First-principles data

* Cl substituting for Si at the coincidence interface of Si-terminated NiSi2(111) with Ti-terminated TiN(111), Γ = 1/0.88 atoms/nm², 7:12 interface supercell, twisted by 10.9°, TiN lattice strained -2.8% and -2.8%: RPBE (remark: not checked against measurements; an idealized interface, with no sites tried inside the TiN) impurity segregation energy at the most favourable site with respect to a substitutional lattice site in bulk NiSi$_{2}$ (negative = exothermic) -1.33 eV
* 4H-SiC (No. 186), carbon-site yttrium, 4H, C(k) site, charge state +2, 1 unpaired electron, off-center Y, free-carrier scattering neglected, defect concentration 1×10²⁰ cm⁻³, directionally averaged: PBEsol (partly with r²SCAN force constants) + T-matrix and Boltzmann transport (remark: the same calculation in r2SCAN missed its lab check on dopants that give free carriers; the defect's scattering is probably a little low; leaves out scattering by the defect's spin or reorientation; from a small supercell, whose images affect the defect strongly) κ$_{lat}$(200 K) 150 W/(m K), κ$_{lat}$(400 K) 80.2 W/(m K), κ$_{lat}$(600 K) 60.5 W/(m K)
* amorphous InGaZnO_x (In/Ga/Zn molar ratio 2/3/1), O atom (bonded to 3 In and 1 Ga at 1.85 to 2.31 Å), pristine, quenched model 1: HSE06 on r²SCAN geometries (remark: such values missed their lab check; a learned potential made the glass) ¹⁷O quadrupole coupling constant (C_Q) 2.81 MHz
* ScNi$_{2}$Si$_{2}$ (No. 139), Fuchs–Sondheimer p = 0, no grain-boundary scattering, averaged over orientations: RPBE + a Boltzmann size-effect model (remark: not checked against measurements; its bulk resistivity comes from a calculation that missed its lab check) square-wire resistivity at 295 K and 5 nm linewidth 38.6 μΩ-cm, square-wire resistivity at 295 K and 10 nm linewidth 28.2 μΩ-cm, square-wire resistivity at 295 K and 20 nm linewidth 23.0 μΩ-cm, square-wire resistivity at 295 K and 50 nm linewidth 20.0 μΩ-cm
* clean GaAs(110), reaction SiMe3(NMe2) → SiMe3* + NMe2* (dissociative adsorption), 1.35 nm² surface cell: r²SCAN+rVV10 ZPE contribution to the surface reaction barrier E$_{a}$, referenced to the adsorbed reactant -0.03 eV, ZPE correction to the transition state energy, referenced to the separated reactants -0.02 eV, ΔZPE_ads before reaction 0.01 eV, ZPE(product) − ZPE(separated reactants) -0.01 eV
* the gas-phase dissociative electron attachment e⁻ + Hdmap → CH3CH(CH2)OH⁻ + NMe2, parent molecule: 1-dimethylamino-2-propanol: ωB97M-V//ωB97X-D3(BJ) (remark: not checked against measurements) thermochemical threshold E$_{th}$(0 K) 2.79 eV
* monoclinic ZrO$_{2}$, vacant oxygen site complexed with zirconium-site germanium, charge 0, on the O site with 3 Zr at 2.05 to 2.16 Å, atom: Zr with 6 O at 2.02 to 2.17 Å, 2.2 Å from the defect: HSE06 ΔSCF on r²SCAN geometries (remark: such values missed their lab check, which had only other elements) Zr 3d XPS chemical shift relative to the defect-free host 0.26 eV
* dissociative ionization of gaseous PdO by electron impact to give Pd + O⁺ + 2 e⁻: B2GP-PLYP-D3(BJ)//ωB97X-D3(BJ) (remark: not checked against measurements) thermochemical threshold E$_{th}$(0 K) 15.70 eV
* bare Ru(0001) slab, surface Ru atom (bonded to 9 Ru, and to F of the adsorbate; level with the adsorbate-free surface's top heavy atom; one of 3 alike) beside adsorbed atomic F, θ = 0.99 nm⁻²: r²SCAN ΔSCF on r²SCAN+rVV10 geometries (remark: its lab check passed, but had no case like this) binding energy E$_{b}$ of the ruthenium 3d5/2 level with respect to the Fermi energy after calibration to one experimental line 279.73 eV, Ru 3d5/2 BE shift from the substrate signal -0.27 eV, Ru 3d5/2 initial-state shift vs. the substrate line -0.19 eV, relaxation contribution to the Ru 3d5/2 chemical shift with respect to the substrate peak -0.08 eV
* surface reaction SiF$_{3}$CH$_{3}$_ads → CH$_{3}$_ads + SiF$_{3}$_ads on TaSi$_{2}$(10$\bar{1}$2), Si termination: harmonic transition-state theory on r²SCAN+rVV10//rev-vdW-DF2 (remark: the same calculation in rev-vdW-DF2 missed its lab check on barriers) log10 k$_{fwd}$ (s⁻¹) at 200 °C -6.0, log10 k$_{fwd}$ (s⁻¹) at 300 °C -3.0, log10 k$_{fwd}$ (s⁻¹) at 400 °C -1.0, common logarithm of the rate constant of the back reaction in s⁻¹ per site, at 300 °C and unit coverages -5.1, log10 γ at 300 °C, γ = reaction probability per gas-surface collision -15.8
* Ag adatom on Cu(111): r²SCAN+rVV10 minimum adatom–Cu distance at the TS of the lowest-barrier hop 2.48 Å, elevation above the unadsorbed surface's outermost atom at the activated state of the easiest hop 2.04 Å, atoms-in-molecules (AIM) charge at the saddle point of the minimum-barrier hop 0.03 e, magnitude of the adatom's Hirshfeld spin moment at the transition state of the lowest-barrier hop 0.00 μ_B
* Si(001)-(2×1) with spectator H adatoms and a single Ge atom buried directly below the reaction site, reaction Cl* + H* → HCl(g) (recombinative desorption) at the two atoms of one dimer (Si-Cl and Si-H), 2.36 nm² surface cell: ωB97M-V//r²SCAN+rVV10 (remark: r2SCAN+rVV10 missed its lab check on barriers; no saddle was found) reaction barrier 3.17 eV